## (Y, Nb) co-doped monoclinic ZrO2 (P21/c) with 3.12% Y and 3.12% Nb on the cation sites, fully relaxed, single Zr30YNbO64 SQS
PBEsol results
remark: not checked against measurements
short lattice constant of the pseudocubic cell: 5.131 Å
second-longest pseudocubic lattice parameter: 5.213 Å
long-axis lattice parameter of the pseudocubic cell: 5.297 Å